First-principles data

C on O's site next to Ti on Ga's site in β-Ga2O3 (space group C2/m) (charge -1, at a 4-fold site of O and a 6-fold site of Ga, C1 symmetry) was studied in RPBE at r2SCAN's lattice, where its bond length C-Ga (the shortest at the defect) equals 1.867 Å.